DFT results

diamond-cubic Ge (Fd-3m) by GGA-PBE => bulk modulus K 52 GPa [measured: bulk modulus 75 GPa (4-coordinated)]
Cu2AlGaO4 (P-3m1) by GGA-PBE => lowest zone-centre optic mode frequency (negative when imaginary) 62.46 cm-1
CoI2, isolated sheet by PET-OMat-S (machine-learned potential) => lowest zone-centre optic mode frequency (negative when imaginary) 54.45 cm-1
VTi4CN4 (Immm, #71), biaxially strained by +1.6% in the (001) plane by MACE-MPA-0 (machine-learned potential) => volume per atom 10 Å³/atom
Ta3W4Ag (Pm), +1% uniaxial strain along [010] by r²SCAN => N(E) within ~0.2 eV of E_F 0.670 states/eV per atom
ordered Zn0.75Cd0.25Te (P-43m, #215) by Stillinger-Weber (force field) => modulus of rigidity (Hill average) 21.64 GPa, Young's modulus (Voigt–Reuss–Hill average) 57.21 GPa, C11 76.50 GPa, C12 42.07 GPa, C44 25.21 GPa, polycrystalline Poisson's ratio ν (Hill average) 0.322
AlCu2Ag (R-3m, #166) by EAM (force field) => volume per atom 15 Å³/atom
AgYO2 (P63/mmc, #194), biaxially strained by +2.4% in the (0001) plane by GGA-PBE => unit-cell parameter a 3.616 Å, c-axis lattice parameter 12.28 Å, mass density 5.463 g/cm³, mean nearest-neighbour distance 2.130 Å, shortest Y–X distance (X in the first shell) 2.316 Å, maximum distance from Y to its first-shell neighbors 2.316 Å
V2Cu2MnO8 (P-1, #2) by PBE+U => maximum local spin moment 4.510 μB
cubic Gd2O3 by r²SCAN => maximum local spin moment 6.854 μB
BaPSe3 (P21/c) by GLLB-SC (remark: doubtful) => effective mass of electrons 2.13 mₑ
Ti2CaBaO6 (P4/mmm, #123) by GGA-PBE (remark: doubtful) => orientationally averaged effective hole mass (harmonic average) 1.218 mₑ
fluorite-type CoSi2 (Fm-3m), +1.6% biaxial strain in the (110) plane by DFT-LDA => N(E) within ~0.2 eV of E_F 0.343 states/eV per atom, ⟨v_F⟩ 7.409 10⁵ m/s, strain energy 6.204 meV atom⁻¹, avg. in-plane stress (+ = tension) 4.755 GPa
α-Sn, uniaxially strained by +1.6% along [001], zero transverse strain by LDA (VWN)+SOC => N(E) within ~0.2 eV of E_F 0.112 states/eV per atom
PbZnNCl (P3m1), -3% biaxial strain in the (0001) plane by rev-vdW-DF2 => orientationally averaged effective hole mass (harmonic average) 1.046 mₑ, strain energy 13.76 meV atom⁻¹, avg. in-plane stress (+ = tension) -3.123 GPa
Hf3Sn3N8 (Imm2, #44) by HSE06@PBE => calculated direct gap E_g,dir 2.248 eV